Calculated properties

Formula	Space group	Case	Method	Remark	Result
α-Al2O3	-	ruthenium at an interstitial site (Ru_i), charge -1, spin 1/2, about C1 symmetry, nucleus: O with 4 Al at 1.88 to 2.11 Å and 1 Ru at 2.52 Å, 2.52 Å from the atom with the most spin	r²SCAN on HSE06 geometries	this charge is never the stable one; in a test radical the isotropic part was over 25% off the all-electron value	isotropic hyperfine parameter a for ¹⁷O -33.7 MHz; ¹⁷O dipolar hyperfine coupling T (A∥ = a_iso + 2T) -4.06 MHz
monoclinic HfO2	P21/c, #14	hydrogen–tantalum defect pair (H_i–Ta_Hf), charge +1, spin 1/2, about C1 symmetry, nucleus: O with 1 Ta at 2.09 Å and 3 Hf at 2.15 to 2.26 Å, 2.09 Å from the atom with the most spin	r²SCAN on HSE06 geometries	this charge is never the stable one; in a test radical the isotropic part was over 25% off the all-electron value	isotropic hyperfine parameter a for ¹⁷O -5.52 MHz; ¹⁷O dipolar hyperfine coupling T (A∥ = a_iso + 2T) -7.20 MHz
monoclinic ZrO2	P21/c, #14	zirconium-site silver (AgZr), charge -2, spin 1/2, about C1 symmetry, nucleus: O with 3 Zr at 2.15 to 2.23 Å and 1 Ag at 2.21 Å, 2.21 Å from the atom with the most spin	DD-PBE0 on HSE06 geometries	-	isotropic hyperfine parameter a for ¹⁷O -49.5 MHz; ¹⁷O dipolar hyperfine coupling T (A∥ = a_iso + 2T) -20.7 MHz; ¹⁷O CQ -2.01 MHz; Voronoi atomic spin population ρ 0.122 electrons